Simulation summary

According to r²SCAN, a Li dopant on a Mo site (Li_Mo) in orthorhombic molybdenum mononitride (space group Pnma) (chemical-potential range limited by precipitation of the pure elements or by vacancies forming spontaneously, without other compounds as competing phases) (remark: not checked against measurements; the perfect host can distort, which makes this less sure) has a solution energy (Mo-rich, Li from bulk Li) of -0.79 eV and a solution energy (N-rich, Li from bulk Li) of -1.82 eV.

At the r²SCAN level, Br trapped at a vacancy of Si in Ni3Si (space group Pm-3m) (Br next to 12 Ni, including the vacancy's formation, Br taken from Br2 gas, removed Si referred to the pure element) (remark: not checked against measurements) shows a solution energy (without zero-point energy) of 4.83 eV and a solution energy (with zero-point energy) of 4.85 eV.

At the r²SCAN level, germanium interstitial in amorphous Ti42Si8N50 (geometry-optimized from the largest cavities, site average) (remark: not checked against measurements; a learned potential made the glass; an estimate, as the glass settled further at some sites; the glass settled further at some sites) shows a solution energy (against bulk Ge) of 0.80 eV.

At the r²SCAN level, Mo on Al's site in AuAl2 (space group Fm-3m) (rich limits set by the pure elements or spontaneous vacancies, ignoring other compounds) (remark: not checked against measurements; may not be converged with the cell's size) shows a solution energy (Au-rich, Mo from bulk Mo) of 1.97 eV and a solution energy (Al-rich, Mo from bulk Mo) of 2.70 eV.

At the PBEsol on r2SCAN geometries level, a Pd dopant on a Nb site (Pd_Nb) in hexagonal niobium nitride (space group P-6m2) (remark: not checked against measurements) shows a solution energy (against bulk Pd and bulk Nb) of 3.85 eV.

According to RPBE on rescaled r2SCAN geometries, a B interstitial (B_i) in tetragonal dititanium nitride (space group P42/mnm) (ground-state site, B source: B2H6, by-product: H2) (remark: not checked against measurements) has a solution energy (without zero-point energy) of 0.73 eV and a solution energy (with zero-point energy from r2SCAN) of 0.41 eV.

At the PBEsol on r2SCAN geometries level, a Mn dopant on a Si site (Mn_Si) in cubic ruthenium monosilicide (space group Pm-3m) (remark: not checked against measurements; may not be converged with the cell's size) shows a solution energy (against bulk Mn and bulk Si) of 0.88 eV.

At the optB86b-vdW on r2SCAN geometries level, a Ge interstitial (Ge_i) in hexagonal vanadium aluminum carbide (space group P63/mmc) (remark: not checked against measurements) shows a solution energy (against bulk Ge) of 3.32 eV.

At the optB86b-vdW on r2SCAN geometries level, Be on C's site in TiC (space group Fm-3m) (remark: not checked against measurements) shows a solution energy (against bulk Be and diamond) of 2.81 eV.

According to RPBE on r2SCAN geometries, interstitial Fe in ZrC (space group Fm-3m) (remark: not checked against measurements) has a solution energy (against bulk Fe) of 5.28 eV.

According to RPBE on r2SCAN geometries, Cr on Pt's site in PtAl2 (space group Fm-3m) (remark: not checked against measurements) has a solution energy (against bulk Cr and bulk Pt) of 3.96 eV.

According to optB86b-vdW on r2SCAN geometries, a Be dopant on a Ti site (Be_Ti) in cubic RuTi (space group Pm-3m) (remark: not checked against measurements; may not be converged with the cell's size) has a solution energy (against bulk Be and bulk Ti) of 0.85 eV.

According to DD-PBE0 on r2SCAN geometries, cobalt interstitial in amorphous SnO2 (charge state +2, E_F at midgap, averaged over the lowest-energy site of each cell) (remark: not checked against measurements; a learned potential made the glass) has a solution energy (against a free Co atom) of -7.66 eV.

At the r²SCAN level, Sn on Mo's site in Mo2C (space group Pbcn) (rich limits set by the pure elements or spontaneous vacancies, ignoring other compounds) (remark: not checked against measurements) shows a solution energy (Mo-rich, Sn from bulk Sn) of 3.04 eV and a solution energy (C-rich, Sn from bulk Sn) of 2.78 eV.

At the PBEsol on r2SCAN geometries level, a Zr dopant on a Ni site (Zr_Ni) in orthorhombic dinickel silicide (space group Pnma) (most stable of the symmetry-inequivalent sites) (remark: not checked against measurements) shows a solution energy (against bulk Zr and bulk Ni) of 1.09 eV.

According to PBE0-D3(BJ) on r2SCAN+rVV10 geometries, one HF molecule in glassy As2Se3 (site of lowest insertion energy in one supercell, nearest atom of the unperturbed glass 2.83 Å from its center, tightest contact H–Se 2.12 Å) (remark: not checked against measurements; a learned potential made the glass) has a solution energy (from the free gas, negative if bound) of -0.45 eV.

According to PBEsol on r2SCAN geometries, an extra Hf atom in amorphous Ru46W28N26 (relaxed from the largest voids, mean over sites) (remark: not checked against measurements; a learned potential made the glass) has a solution energy (against bulk Hf) of -2.07 eV.

At the RPBE on r2SCAN geometries level, Be on Ti's site in TiB2 (space group P6/mmm) (rich limits set by the pure elements or spontaneous vacancies, ignoring other compounds) (remark: not checked against measurements; may not be converged with the cell's size) shows a solution energy (Ti-rich, Be from bulk Be) of 4.10 eV and a solution energy (B-rich, Be from bulk Be) of 1.00 eV.

According to r²SCAN, molybdenum interstitial in amorphous ZrSiO4 (charge state +1, E_F at midgap, averaged over the lowest-energy site of each cell) (remark: not checked against measurements; a learned potential made the glass) has a solution energy (against bulk Mo) of 2.26 eV and a solution energy (against a free Mo atom) of -3.36 eV.

According to PBEsol on r2SCAN geometries, a Ge dopant on a Ta site (Ge_Ta) in trigonal ditantalum nitride (space group P-31m) (chemical-potential range limited by precipitation of the pure elements or by vacancies forming spontaneously, without other compounds as competing phases) (remark: not checked against measurements) has a solution energy (Ta-rich, Ge from bulk Ge) of 3.17 eV and a solution energy (N-rich, Ge from bulk Ge) of 1.58 eV.

At the PBEsol on r2SCAN geometries level, a Co dopant on a Si site (Co_Si) in orthorhombic titanium monosilicide (space group Pnma) (chemical-potential range limited by precipitation of the pure elements or by vacancies forming spontaneously, without other compounds as competing phases) (remark: not checked against measurements) shows a solution energy (Ti-rich, Co from bulk Co) of -0.45 eV and a solution energy (Si-rich, Co from bulk Co) of 1.26 eV.

At the RPBE on rescaled r2SCAN geometries level, Br trapped at a vacancy of Al in RuAl (space group Pm-3m) (Br next to 8 Ru and 6 Al, including the vacancy's formation, Br taken from Br2 gas, removed Al referred to the pure element) (remark: not checked against measurements) shows a solution energy (without zero-point energy) of 4.49 eV and a solution energy (with zero-point energy from r2SCAN) of 4.51 eV.

At the RPBE on rescaled r2SCAN geometries level, one Cl atom captured by the Ti monovacancy in hexagonal AlNTi2 (space group P63/mmc) (Cl adjacent to 3 Ti, after one lattice Al hops into the Ti vacancy, counting the cost of creating the vacancy, Cl2 gas as Cl source, pure Ti as sink for the removed atom) (remark: not checked against measurements) shows a solution energy (without zero-point energy) of 3.19 eV and a solution energy (with zero-point energy from r2SCAN) of 3.22 eV.

At the r2SCAN+rVV10 on r2SCAN geometries level, iridium interstitial in amorphous Hf2Si2O5N2 (charge state -1, E_F at midgap, averaged over the lowest-energy site of each cell) (remark: not checked against measurements; a learned potential made the glass) shows a solution energy (against bulk Ir) of 2.86 eV and a solution energy (against a free Ir atom) of -4.71 eV.